DFT results

Formula, Space group, Theory, Result
tetragonal ZrHfRu, "I4mm, no. 107", PBEsol, lowest ω_opt(Γ) (< 0 if imaginary) 130.9 cm⁻¹; phonon-limited in-plane resistivity ρab at room temperature 19.20 uOhm cm; phonon resistivity ρph parallel to c at room temperature 51.19 uOhm cm; λe-ph 0.474; conduction-electron mean free path at room temperature 4.592 nm
orthorhombic cesium nitrite, "Imm2, no. 44", r²SCAN+D3(BJ), lowest ω_opt(Γ) (< 0 if imaginary) -72.17 cm⁻¹; mean electronic dielectric constant ε∞ 2.086; directionally averaged long-wavelength refractive index 1.444